Simulation summary

Cs3H2F in Cmcm by r2SCAN → volume per atom 30.2 Å^3/atom